Calculated properties

formula  case  method  remark  summed spin population Σρ(Ga) [electrons]  summed spin population Σρ(H) [electrons]  summed spin population Σρ(N) [electrons]
α-GaN  V_Ga–H_i, charge +1, spin 3/2, about Cs symmetry  PBEsol on HSE06 geometries  a state with opposed spins is lower; the ground state is unsure  0.01  0.02  2.96